Simulation summary

Formula & Case & Theory & Remark & Result \\
\hline
isolated Fe⁰–Cs⁰ atom pair & lowest-energy state found, zero impact parameter, as a function of c.m. collision energy & scalar-relativistic MP2 & not checked against measurements & distance of closest approach at 1 eV 2.143 Å; distance of closest approach at 100 eV 1.095 Å; distance of closest approach at 300 eV 0.865 Å; distance of closest approach at 1000 eV 0.624 Å; distance of closest approach at 3000 eV 0.4487 Å \\
isolated He⁰–Ir⁰ atom pair & lowest-energy state found, zero impact parameter, as a function of c.m. collision energy & scalar-relativistic LDA & not checked against measurements; lacks spin-orbit coupling, which matters here & distance of closest approach at 1 eV 1.371 Å; distance of closest approach at 3 eV 1.242 Å; distance of closest approach at 10 eV 1.065 Å; distance of closest approach at 30 eV 0.877 Å; distance of closest approach at 100 eV 0.658 Å \\